* amorphous SiO2 with 4.1 OH per nm², band of the Si-O stretch of OH bonded to Si (3 modes per cell) at the reacting site before the step O-H* + SiMe3Cl → O-SiMe3* + HCl, 1.5 nm² cell: rev-vdW-DF2 (remark: not checked against measurements; one small patch, and a learned potential made the glass) out-of-plane IR intensity per cell 180 km/mol